Computed values

DD-PBE0 on HSE06 geometries run on 4H-SiC, tungsten substituting for silicon (W_Si), 4H polytype, charge -1, spin 3/2, on the hexagonal site of Si, about C3v symmetry, nucleus: C with 4 Si at 1.88 to 1.91 Å, 4.74 Å from the atom with the most spin, mean of 3 alike finished: ¹³C Fermi contact term a = 11.7 MHz, dipolar ¹³C hyperfine coupling constant T (A∥ = a_iso + 2T) = 0.57 MHz, spin-up minus spin-down electron count in the atom's Voronoi cell = 0.021 electrons
HSE06 hybrid DFT run on cubic diamond (C), vacancy–vacancy complex (V_C–V_C), charge 0, spin 1, about C2 symmetry, nucleus: C with 3 C at 1.50 to 1.51 Å, 2.64 Å from the atom with the most spin, mean of 2 alike (remark: the ground state is unsure; may be spin-contaminated) finished: ¹³C Fermi contact term a = -53.8 MHz, dipolar ¹³C hyperfine coupling constant T (A∥ = a_iso + 2T) = -17.7 MHz, spin-up minus spin-down electron count in the atom's Voronoi cell = -0.351 electrons, atomic s spin population ρs (PAW sphere) = -0.022 electrons, spin-up minus spin-down p occupation in the atom's PAW sphere = -0.203 electrons